Computed values

* chalcopyrite AgTlSe₂: DFT-LDA (remark: without LO-TO splitting) highest optical phonon frequency at Γ 188 cm⁻¹
* CoPd₅ in Cmmm: EAM (force field) (remark: without LO-TO splitting) highest optical phonon frequency at Γ 227 cm⁻¹
* Hg2Cd4SeTe5 in P3m1, on the lattice of Hg2Zn4SeTe5: DFT (PBEsol) (remark: without LO-TO splitting) highest optical phonon frequency at Γ 219 cm⁻¹
* BaGe₂ in P3̄m1: GAM (remark: without LO-TO splitting) highest optical phonon frequency at Γ 187 cm⁻¹
* antifluorite Rb2Se in Fm-3m: r2SCAN meta-GGA (remark: without LO-TO splitting) highest optical phonon frequency at Γ 101 cm⁻¹
* In₂Al₂PAs₃ in P3m1, +1.2% biaxial strain parallel to (101̄0): DFT (PBEsol) (remark: without LO-TO splitting) highest optical phonon frequency at Γ 409 cm⁻¹
* RbBiIn₂Cl₆ in R3: HSE06 hybrid DFT (remark: without LO-TO splitting) highest optical phonon frequency at Γ 246 cm⁻¹
* Ga2Al2N3Sb in Cmm2: PET-OMat-S (machine-learned potential) (remark: without LO-TO splitting) highest optical phonon frequency at Γ 523 cm⁻¹